Simulation summary

* Sr8Sb5S (I-4): r²SCAN density of states within about 0.4 eV of the Fermi level 0.529 states/eV per atom
* NaBaNb2O6 (Cmmm), neutral O self-interstitial (O(i)), simulation box of 30 atoms: MS-PBEl density of states within about 0.4 eV of the Fermi level 0.112 states/eV per atom
* Cr2Se3 (P-31c), Cr-site Ti (TiCr) (site 2 of 3), substituted fraction x = 1/16: PBEsol density of states within about 0.4 eV of the Fermi level 0.387 states/eV per atom, spin polarisation near the Fermi level 58.16 %, net spin moment of the cell 45.69 μB, largest spin moment on one atom 2.974 μB
* L12 PtNi3, Ni-site Ta (TaNi), substituted fraction x = 1/24: r²SCAN density of states within about 0.4 eV of the Fermi level 1.090 states/eV per atom, spin polarisation near the Fermi level -68.51 %, net spin moment of the cell 19.88 μB, largest spin moment on one atom 0.957 μB
* LaNi2In (Pmma): r²SCAN density of states within about 0.4 eV of the Fermi level 0.644 states/eV per atom
* Ta3B2 (P4/mbm), B-site F (FB), substituted fraction x = 1/12: HSE06 density of states within about 0.4 eV of the Fermi level 0.229 states/eV per atom
* Ti2TaWAl8 (Pm): PBEsol density of states within about 0.4 eV of the Fermi level 0.539 states/eV per atom
* SrAg2Al5 (Immm), Ag-site Mg (MgAg), substituted fraction x = 1/8: r2SCAN+D3(BJ)-ATM density of states within about 0.4 eV of the Fermi level 0.280 states/eV per atom
* SrCa2LaIr (P2/m), Ir-site Pt (PtIr), substituted fraction x = 1/6: r²SCAN density of states within about 0.4 eV of the Fermi level 0.700 states/eV per atom
* Ca3Ir4Sn4 (I-42m), Sn-site Cd (CdSn), substituted fraction x = 1/12: rev-vdW-DF2 density of states within about 0.4 eV of the Fermi level 0.477 states/eV per atom
* V3B4 (C2/m): PBEsol density of states within about 0.4 eV of the Fermi level 0.394 states/eV per atom
* NbPt12Al3 (P4/mmm), neutral Pt-site vacancy (VPt) (site 4 of 5), simulation box of 32 atoms: r2SCAN-L density of states within about 0.4 eV of the Fermi level 0.465 states/eV per atom